We ran r²SCAN+rVV10 on a film of TiSi2(021) (Cmcm) on monoclinic La2SiO5(100) (remark: this method failed a lab check: work of separation) and found that its work of separation is 1.17 J/m². We ran r²SCAN+rVV10 on R-3m LaCuO2(01-12) on P-4m2 AlInP2(100) [zincblende (110)] and found that its work of separation is 0.87 J/m², its shortest distance across is 1.76 Å and its interface dipole is -1.42 eV. We ran r²SCAN+rVV10 on a film of tetragonal CoPt(001) on tetragonal AlInP2(001) [zincblende (100)] (remark: this method failed a lab check: work of separation) and found that its work of separation is 2.44 J/m². When a film of tetragonal HgCdTe2(100) [zincblende (110)] on orthorhombic CaZrO3(001) is calculated with r²SCAN+rVV10, the work of separation is 0.51 J/m², the shortest distance across is 2.23 Å and the interface dipole is 0.74 eV.